Simulation summary

compound & space group & theory & r2SCAN+U BTE phonon MFP at 50% thermal conductivity accumulation at 300 K [nm] & r2SCAN+U BTE 4ph share of heat-carrying phonon scattering at T = 300 K [%] \\
\hline
MgFe2Mo2O8Cl2 & C2/m & r²SCAN+U & 11.9 & 16.0 \\
SnFeMg$_{30}$O$_{32}$ & P4/mmm & r²SCAN+U & 65.2 & 4.6 \\
BiNi$_2$BP$_2$O$_{10}$ & P2$_1$/m & r²SCAN+U & 33.2 & 7.7 \\
KV(HPO$_4$)(PO$_4$) & Pc & r²SCAN+U & 3.8 & 26.0 \\